Calculated properties

Calculations on orthorhombic NbMo₂B₄ in Immm with r²SCAN yield an interband ε2 at 0.5 eV of 73, an interband ε2 at 0.75 eV of 77, an interband ε2 at 1 eV of 58, an interband ε2 at 1.25 eV of 45, an interband ε2 at 1.5 eV of 36 and an interband ε2 at 2 eV of 19.
Calculations on monoclinic V₂RuPt in C2/m with r²SCAN yield a n(V 3d) per atom summed over filled states of 3.9, an occupied V 3d band centre relative to EF of -2.04 eV, a n(Ru 4d) per atom summed over filled states of 7.3, an occupied Ru 4d band centre relative to EF of -2.84 eV, a n(Pt 5d) per atom summed over filled states of 8.8 and an occupied Pt 5d band centre relative to EF of -4.47 eV.
Calculations on monoclinic Tl₃PmSb₂S₆ in C2/m with HSE06 (remark: 4f levels left out) yield a calculated Eg of 1.32 eV.
With r²SCAN, we obtain for tetragonal Sc₄Sb₂N in I4/mmm a λ at the reflectance dip of 580 nm and a R_min at the reflectivity dip of 28 %.
With r2SCAN+rVV10, we obtain for monoclinic ThI₂Cl₂ in C2/m a distance to the convex hull of 29 meV atom⁻¹, a cohesive energy Ec of 4.35 eV per atom, a density ρ of 4.89 g/cm3 and a heat of formation with spin-orbit effects included of -1.962 eV per atom.
With r2SCAN+U, we obtain for orthorhombic CaFe₂O₄ (calcium ferrite) in Cmcm a distance to the convex hull of 21 meV atom⁻¹ and a density ρ of 4.78 g/cm3. Experimentally, CaFe2O4 (Pnma) has a density of 4.68 g/cm³.
With r²SCAN, we obtain for Hf3Cu in P4/mmm (remark: metallic, and in good metals electrons carry most of the heat) a Wiedemann–Franz electronic thermal conductivity at 300 K of 14 W/m·K, a ratio of bulk modulus to shear modulus of 2.21, a longitudinal speed of sound of 3.87 km/s, a vt of 2.06 km/s, a mean acoustic wave velocity of 2.30 km/s, a θD of 254 K and an amorphous limit of the lattice thermal conductivity of 0.61 W/m·K.
With HSE06, we obtain for MgNiBr4 in R-3m a largest absolute integrated magnetization in any Ni atomic sphere of 1.65 μB and a largest absolute integrated magnetization in any Br atomic sphere of 0.14 μB.